DFT results

PBEsol predicts that the (100) surface plane of orthorhombic AgGaO2 (silver gallium oxide) in #33 (t_film = 8.2 Å) has an E_vac − E_CBM of 5.37 eV.
HISS+SOC predicts that the (101) surface plane of tetragonal HfO2 (hafnium oxide) in #137 (t_film = 8.8 Å) has an E_vac − E_CBM of 1.61 eV. When HfO2 (phase not stated) is measured, the electron affinity is 2.7 eV.
HSE06 predicts that tetragonal Y3PSb2 (100) in #139 (t_film = 4.2 Å) has an E_vac − E_CBM of 3.39 eV.
r2SCAN gives monoclinic K2BF6 (010) in #8 (t_film = 10.4 Å) an E_vac − E_CBM of 6.93 eV.
HISS predicts that the (010) surface of Sn2GeSi in Ama2 (12.1 Å film, hydrogen-capped) (remark: doubtful: this k-mesh is coarse for a metal) has an E_vac − E_CBM of 3.87 eV.
rSCAN gives the (100) surface plane of orthorhombic FrRb4H5 (francium rubidium hydride) in #71 (t_film = 8.5 Å) an E_vac − E_CBM of 0.71 eV.
r2SCAN gives the (100) surface plane of monoclinic MgCd2Se3 (magnesium cadmium selenide) in #12 (t_film = 11.8 Å) an E_vac − E_CBM of 4.13 eV.
LDA gives tetragonal AgHg2BSe4 (100) in #82 (t_film = 14.4 Å) an E_vac − E_CBM of 5.29 eV.
r²SCAN+D3(BJ) gives a sheet of BiSb3Se4Te2 in Cm (3 layers) (remark: doubtful) an E_vac − E_CBM of 4.65 eV.
HSEsol gives a 2D slab of InSiS3 an E_vac − E_CBM of 4.12 eV.
WC gives the (001) surface plane of baddeleyite (ZrO2) (t_film = 10.4 Å) an E_vac − E_CBM of 3.47 eV. In the lab, ZrO2 (phase not stated) shows an electron affinity of 2.4 eV.
HSE06 gives the (11-20) surface plane of rhombohedral CsLaTe2 (cesium lanthanum telluride) in #166 (t_film = 11.7 Å) an E_vac − E_CBM of 2.44 eV.